Calculations on the oxygen vacancy near the interface between amorphous Al2O3 and SnO(001) (1.5 Å from interface 2 in a-Al2O3, coordinated by 3 Al) with HSE06+D3(BJ) (remark: one site in one model; one charge is only metastable; this method missed its lab check) yield a vertical level above valence band of SnO (charge +1 to 0) of 0.58 eV, a relaxation energy after the vertical transition (charge +1 to 0) of 1.02 eV and a mass-weighted displacement ΔQ between the charge states (+1/0) of 3.3 amu^½ Å.